Calculations on TlInSe2 [R3m] (temperature: 600, doping: 19) with scattering in proportion to the density of states in r²SCAN with spin-orbit coupling yield a thermopower at n = 10¹⁹ cm⁻³ and T = 600 K with a scattering rate proportional to the density of states of -273 μV K⁻¹ and a thermopower at 600 K for 10¹⁹ cm⁻³ hole doping with a scattering rate proportional to the density of states of 326 μV K⁻¹.
With scattering in proportion to the density of states in PBEsol, we obtain for Cs3Ag3As2 [R-3m] (temperature: 600, doping: 19) a thermopower at n = 10¹⁹ cm⁻³ and T = 600 K with a scattering rate proportional to the density of states of -264 μV K⁻¹ and a thermopower at 600 K for 10¹⁹ cm⁻³ hole doping with a scattering rate proportional to the density of states of 482 μV K⁻¹.
Calculations on Na2CuSb [Cmcm] (temperature: 600, doping: 19) with scattering in proportion to the density of states in r²SCAN yield a thermopower at n = 10¹⁹ cm⁻³ and T = 600 K with a scattering rate proportional to the density of states of -235 μV K⁻¹ and a thermopower at 600 K for 10¹⁹ cm⁻³ hole doping with a scattering rate proportional to the density of states of 278 μV K⁻¹.
With Boltzmann transport with scattering in proportion to the density of states (r²SCAN's bands fitted to HSE06's, with spin-orbit coupling), we obtain for SnGe4Te5 [R3m] (temperature: 600, bands: hse06, doping: 19) a thermopower at n = 10¹⁹ cm⁻³ and T = 600 K with a scattering rate proportional to the density of states of -240 μV K⁻¹ and a thermopower at 600 K for 10¹⁹ cm⁻³ hole doping with a scattering rate proportional to the density of states of 276 μV K⁻¹.